ωB97M-V//r2SCAN+rVV10 gives the reaction C3H9OSi* + H* → C3H10OSi at a full inhibitor layer of (dimethylamino)trimethylsilane (bound by SiMe3(NMe2) + H* → SiC3H9* + C2H7N; 2.8 per nm²) on amorphous SiO2 with 4.1 OH/nm² (surface cell area 1.45 nm²) (remark: r2SCAN+rVV10 missed its lab check on layers' densities and losses; one patch of a glass that a learned potential made; the slab has a lower form) a ΔE_rxn to the adsorbed products of 1.45 eV, a reaction energy after desorption of the gaseous product of 2.17 eV and a gaseous product desorption energy of 0.72 eV.

r2SCAN+rVV10 gives the reaction O-H* + HfCl4 → O-HfCl3* + HCl at a full inhibitor layer of butanethiol (bound by BuSH + OH* → C4H9S* + H2O; 3.3 per nm²), less one molecule per cell, on amorphous HfO2 with 6.7 OH/nm² (surface cell area 1.19 nm²) (remark: an unconfirmed saddle; one patch of a glass that a learned potential made) an atoms-in-molecules (AIM) charge of the reacting O atom at the transition state of -1.26 e, an atoms-in-molecules (AIM) charge of the reacting H atom at the transition state of 0.45 e, an atoms-in-molecules (AIM) charge of the reacting Hf atom at the transition state of 2.47 e and an atoms-in-molecules (AIM) charge of the reacting Cl atom at the transition state of -0.51 e.

rev-vdW-DF2 predicts that solid Ti(C5H5)(C3H3N2)Cl2 (C3H3N2 has SMILES c1cn[n-]c1) (molecular lattice, primitive orthorhombic, sp. gr. Pbca, Z = 8) (remark: this method missed its lab check on differences between like compounds; this functional's sublimation energies depend on the pseudopotentials) has an electronic energy change on sublimation (no vibrational terms) of 107.8 kJ mol⁻¹, a heat of sublimation at 298 K (approximated as static energy − 2RT) of 102.9 kJ mol⁻¹, a ΔE (crystal → unrelaxed gas-phase molecules) of 111.9 kJ mol⁻¹ and a negative of the monomer deformation energy in the crystal (−E_def) of -4.1 kJ mol⁻¹.

r2SCAN gives an O atom (bonded to 1 In, 1 Ga and 1 Zn; 2.55 Å from the defect) at an O vacancy holding two H (charge 0; as two H on metals; the missing O was bonded to 2 In and 2 Zn; nearest metals In at 2.0 Å, Zn at 2.2 Å, In at 2.3 Å, Zn at 2.5 Å and Zn at 3.5 Å) in a-InGaZnO4 at a low density of 5.53 g/cm³ (remark: not checked against measurements; a learned potential made the glass; with the core hole its sign may differ) an initial-state contribution to the O 1s binding energy shift from the average over O atoms in the defect-free film of 0.00 eV and an initial-state O 1s core-level shift (CLS) from the same atom's binding energy in the pristine structure of -0.12 eV.

ωB97M-V//r2SCAN+rVV10 gives BH3 adsorbate on NH2/NH-terminated β-Si3N4(0001) (6.0 NH2 nm⁻², 6.0 NH nm⁻²) (adsorbed without dissociation, 0.67/nm²) (remark: not checked against measurements) an E(adsorbate/surface) − E(surface) − ½E(B2H6) of -0.73 eV.

HSE06 on r2SCAN+rVV10 geometries predicts that Lu/Nb co-doped tetragonal ZrO2 (P42/nmc) with 3.12% Lu and 3.12% Nb on the cation sites (0 GPa, Zr30LuNbO64 quasirandom supercell, single configuration) (remark: not checked against measurements) has a calculated band gap Eg (counting any defect levels) of 4.96 eV.

transition-state theory on r2SCAN+rVV10 gives the reaction Si-O + H2O → Si-OH + H-O of one molecule with one Si-O bond in amorphous organosilica (SiCOH) with a quarter of its siloxane linkages replaced by Si-CH2-Si (represented by Si32C16O48H32) (for cleavage of one 1.63 Å bond selected for a low transition-state energy, where the attacked Si has 4 O neighbors and the departing O has 2 Si neighbors, with an Si–O–Si angle of 134°) (remark: not checked against measurements; the glass is a bond-switching model; no tunnelling or back reaction) a base-10 logarithm of the ZPE-inclusive rate prefactor in s⁻¹ at 900 °C of 11.1.

r2SCAN with HSE06 band edges predicts that Al replacing Ce in ceria (cerium(IV) oxide) in Fm-3m (each chemical potential set to the energy per atom of the pure element) (remark: not checked against measurements) has a defect formation energy with EF halfway between the VBM and CBM of 5.66 eV and a favored charge state for the Fermi level at the gap center of -1 e.

ωB97X-D3(BJ) predicts that gaseous Mo(CO)6⁺ (doublet, cation of: hexacarbonylmolybdenum) has a center-to-ligand Mo-C separation of 2.117 Å, a smallest C–Mo–C bond angle of 86 ° and a maximum C–Mo–C valence angle of 180 °.

transition-state theory on optB88-vdW//r2SCAN+rVV10 gives the reaction HfCl4 → HfCl3* + Cl* at a full inhibitor layer of diethyl sulfide (bound by Et2S → C2H5S* + C2H5*; 2.5 per nm²), less one molecule per cell, on clean Ru(0001) (10 Pa gas pressure, 1.57 nm² cell) (remark: not checked against measurements; an unconfirmed saddle; with estimated vibrations) an Arrhenius activation energy Ea with the adsorbed state as initial state, T = 250 °C of 0.35 eV, a log10 of the rate constant from the adsorbed state in s⁻¹ at 250 °C of 9.8, a log10 of the rate constant of the reverse reaction in s⁻¹ at 250 °C of 9.5 and a log10 of the forward turnover frequency in s⁻¹ at 250 °C, neglecting the reverse reaction of 4.1.

RPBE//rev-vdW-DF2 predicts that adsorbed CH3O on Si-terminated PtSi(011), with lattice axes ordered b < a < c (supercell area of 1.58 nm²) (remark: not checked against measurements; the surface itself rearranges) has an average formation energy per adsorbate at a coverage of 5.7 nm⁻², relative to gas-phase CH4, H2O and H2 of 0.28 eV and an average formation energy per adsorbate at a coverage of 6.3 nm⁻², relative to gas-phase CH4, H2O and H2 of 0.45 eV.

HSE06 on r2SCAN geometries predicts that an In atom (neighbours O at 2.06, 2.12 and 2.12 Å; nearest metal In at 3.26 Å; 3.37 Å from the defect) with the most spin in its sphere at an O vacancy holding one H (charge 0; as H on metal; the missing O was bonded to 2 In and 1 Ga; nearest metals Ga at 1.9 Å, In at 2.2 Å, In at 2.3 Å, In at 3.4 Å and In at 3.5 Å) in a-In-Ga-O (cation ratio In:Ga = 2:1) (remark: a learned potential made the glass; this form is never the stable one in HSE06) has a s-orbital spin population in the atom's PAW sphere of 0.194 electrons, an atomic p spin population (PAW sphere) of 0.090 electrons and a d-orbital spin population in the atom's PAW sphere of 0.007 electrons.